Calculated properties

Within DFT (r2SCAN), GeCSi$_2$O$_8$ in C2, monoclinic is found to have a calculated band gap E$_g$ of 5.5 eV.
Nb3WNi4Si4 in Pm (-0.8% biaxial strain in the (001) plane) was studied in DFT-LDA, where its density of electronic states g(E) within roughly 0.4 eV on either side of the Fermi level equals 0.568 states/eV per atom, its elastic strain energy equals 2.068 meV/atom and its average in-plane normal stress (+ tensile, − compressive) equals -3.245 GPa.
An isolated sheet of indium sulfide InS (-1.2% uniaxial strain along a shortest lattice vector) was studied in PBE+D3(BJ)+SOC (remark: doubtful), where its hole conductivity effective mass (directional harmonic mean) equals 4.092 mₑ.
Within DFT (r2SCAN), the potassium niobium oxide KNbO$_3$ in Amm2, orthorhombic (started as Amm2) is found to have a calculated min. direct gap of 3.505 eV.
Within hybrid DFT (HSE06), In$_3$P$_2$As in P3m1, trigonal is found to have a calculated band gap E$_g$ of 1.0 eV.
GeY$_2$Sb$_2$Te$_7$ in P3m1, trigonal was studied in rev-vdW-DF2, where its V/N equals 32 Å^3/atom.
Within DFT (PBEsol), AgCu4 in C2/m (+2% biaxial strain in the (100) plane, other dimensions held) is found to have a density of electronic states g(E) within roughly 0.2 eV on either side of the Fermi level of 0.304 states/eV per atom, an elastic strain energy of 9.317 meV/atom and an average in-plane normal stress (+ tensile, − compressive) of 6.020 GPa.
SnO2 in P63mc (+3% biaxial strain in the (0001) plane) was studied in PBE+D3(BJ), where its elastic strain energy equals 23.30 meV/atom and its average in-plane normal stress (+ tensile, − compressive) equals 9.114 GPa.
Within PET-OMat-S (machine-learned potential), TiTa2Co9 in P4/mmm (at 5 GPa) is found to have a V/N of 12 Å^3/atom.
the rubidium bismuth arsenide Rb$_6$BiAs in P4/mmm, tetragonal (at 4.5 GPa) was studied in r²SCAN+D4+SOC, where its calculated min. direct gap equals 0.990 eV.
the indium manganese iron oxide In$_2$MnFeO$_6$ in P$\bar{6}$m2, hexagonal (+2.25% shear strain between [0001] and [1-100]) was studied in DFT-LDA, where its net magnetic moment μ equals 0.9 Bohr magnetons per atom.
MgScCH in P4/mmm, tetragonal was studied in DFT (PBEsol), where its elastic constant C$_{33}$ equals 305.3 GPa and its elastic constant C$_{44}$ equals 86.93 GPa.